First-principles data

## monoclinic Ti4Mo3(110) (space group C2/m), 8.0 Å thick film
r²SCAN+SOC results
density of states within about 0.2 eV of the Fermi level: 1.161 states/eV per atom

## tetragonal CoPtCu2(110) (space group P4mm), 7.5 Å thick film
r2SCAN results
calculated band gap: 0.0 eV